First-principles data

Calculations on Mg3ZnSe4 in R-3m with PBEsol yield a ΔH$_{f}$ of -1.0 eV/atom.
Calculations on IrCuAl$_{4}$ in #166 with PBEsol yield a ΔH$_{f}$ of -0.4 eV/atom.
With PBEsol, we obtain for TaIr$_{2}$Ga in #139 a ΔH$_{f}$ of -0.6 eV/atom.
With PBEsol, we obtain for PbSnSeTe in #166 a ΔH$_{f}$ of -0.4 eV/atom.